## Al2BIr6 (Fm-3m)
DFT (PBEsol) results
ΔH_f: -0.39 eV/atom

## Pd4Sc2Zn3 (C2/m)
DFT (PBEsol) results
ΔH_f: -0.72 eV/atom

## C4TiVZr2 (R3m)
r2SCAN meta-GGA results
ΔH_f: -0.85 eV/atom

## HfN4NbVZr (P1)
MACE-MPA-0 (machine-learned potential) results
ΔH_f: -1.38 eV/atom

## NbSi6Ta3V6 (Amm2)
optB88-vdW results
remark: doubtful: it includes the strain energy of another functional's geometry
ΔH_f: -0.50 eV/atom

## Br2Cl2I2Rb2Te (C2/m)
LAK results
remark: doubtful: it includes the strain energy of another functional's geometry
ΔH_f: -1.31 eV/atom

## Ga5Zr3 (Cmcm)
r2SCAN meta-GGA results
ΔH_f: -0.68 eV/atom

## Cl2HfTe2 (C2/m)
MS-PBEl results
remark: doubtful: it includes the strain energy of another functional's geometry
ΔH_f: -1.04 eV/atom

## ordered P2Se2.75S0.25 (P1)
rev-vdW-DF2 results
remark: doubtful: it relaxed to a cell whose proportions differ from the given one's by over 8%
ΔH_f: -0.05 eV/atom

## Pb4Se5Sn (C2/m)
r2SCAN-L results
remark: doubtful: it includes the strain energy of another functional's geometry
ΔH_f: -0.62 eV/atom

## Cl12Cs2TaV (P2/m)
r2SCAN meta-GGA results
ΔH_f: -1.65 eV/atom

## orthorhombic AlPdY
r2SCAN meta-GGA results
ΔH_f: -0.93 eV/atom

## SrNb2O6 (C2/m)
LAK results
remark: doubtful: it includes the strain energy of another functional's geometry
ΔH_f: -3.24 eV/atom

## Cu2SeSiTe2 (Cmc2_1)
DFT-LDA results
remark: doubtful: it includes the strain energy of another functional's geometry
ΔH_f: -0.09 eV/atom

## Na2PS4Tl (I-42m)
DFT (PBEsol) results
ΔH_f: -0.72 eV/atom

## AgAuCu4Y6 (I4/mmm)
r2SCAN meta-GGA results
ΔH_f: -0.37 eV/atom

## Al4As2GaSb3 (R3m)
DFT (PBEsol) results
ΔH_f: -0.21 eV/atom

## MoS2Se2W (P2/m)
rVV10 results
ΔH_f: -0.72 eV/atom

## AlSiTe (R-3m)
rVV10 results
ΔH_f: -0.24 eV/atom

## LiNaTe (Pnma)
HSE06 hybrid DFT results
ΔH_f: -1.13 eV/atom

## Nb2Si2V (P4/mbm)
r2SCAN meta-GGA results
ΔH_f: -0.66 eV/atom

## BC3Mo4Ta2 (Amm2)
DFT (PBEsol) results
ΔH_f: -0.01 eV/atom

## Au3BaGe (P4/nmm)
SevenNet-0 (machine-learned potential) results
remark: doubtful: it relaxed to a cell whose proportions differ from the given one's by over 8%
ΔH_f: -0.57 eV/atom

## CaIrGa4 (Pmma)
r2SCAN meta-GGA results
ΔH_f: -0.56 eV/atom

## Al9Ir3MoPt3W8 (P1)
HSE06 hybrid DFT results
remark: doubtful: the cell isn't fully relaxed
ΔH_f: -0.16 eV/atom

## Hf3Fe2Cu (P4/mmm)
r2SCAN meta-GGA results
ΔH_f: -0.11 eV/atom

## BaLaSi2 (Cmcm)
r2SCAN meta-GGA results
ΔH_f: -0.67 eV/atom

## Mg2PdPt (Cmmm)
r2SCAN meta-GGA results
ΔH_f: -0.83 eV/atom

## Al5Co3Ni4Ti2 (P4mm)
HSE06 hybrid DFT results
remark: doubtful: it includes the strain energy of another functional's geometry
ΔH_f: -0.49 eV/atom

## GeHf2O8Si (I-4m2)
DFT (PBEsol) results
ΔH_f: -3.00 eV/atom

## Ag2F7K3 (Ccce)
vdW-DF2 results
remark: doubtful: it includes the strain energy of another functional's geometry
ΔH_f: -2.33 eV/atom

## Al5Co4Ta (P4/mmm)
HSE06 hybrid DFT results
remark: doubtful: it includes the strain energy of another functional's geometry
ΔH_f: -0.42 eV/atom